DFT results

With r²SCAN, we obtain for Y2Fe2Br (P-6m2) (remark: the magnetic order is undecided) a net spin moment of 0.0 μ_B/atom.

With r²SCAN, we obtain for ZnMgNa2H6 (R-3) a net spin moment of 0.0 μ_B/atom.

With r²SCAN, we obtain for Sn2Ac2O7 (Cmc2_1) a net spin moment of 0.0 μ_B/atom.

With HSE06+D3, we obtain for titanium oxybromide (Pmmn) a net spin moment of 0.0 μ_B/atom.

Calculations on Ir4Ca3Ge4 (I-43m) with r²SCAN+rVV10 yield a net spin moment of 0.0 μ_B/atom.

Calculations on BaTeI (Immm) with rev-vdW-DF2 yield a net spin moment of 0.0 μ_B/atom.

Calculations on rock-salt rhodium monohydride with r²SCAN yield a net spin moment of 0.4 μ_B/atom.

Calculations on Ba3SrTa2O9 (P63/m) with r²SCAN yield a net spin moment of 0.0 μ_B/atom.

With r²SCAN, we obtain for Mg3Rh8Tl4Sn3 (R-3m) a net spin moment of 0.0 μ_B/atom.

Calculations on InZn2AgS4 (I-4) with r²SCAN+rVV10 yield a net spin moment of 0.0 μ_B/atom.

Calculations on Pt2PdRb2S4 (Fmmm) with r²SCAN+rVV10 yield a net spin moment of 0.0 μ_B/atom.

With r²SCAN+D4, we obtain for ordered GeSe0.5S0.5 (Pmc2_1) a net spin moment of 0.0 μ_B/atom.

With r²SCAN, we obtain for CdCu2O4 (I4_1/amd) a net spin moment of 0.0 μ_B/atom.

Calculations on cesium hexachloroplumbate(IV) (Fm-3m) with r²SCAN+rVV10 yield a net spin moment of 0.0 μ_B/atom.

Calculations on Ca5Sb3F (P63/mcm) with r²SCAN yield a net spin moment of 0.0 μ_B/atom.

With r²SCAN, we obtain for GaPd2 (Pnma) a net spin moment of 0.0 μ_B/atom.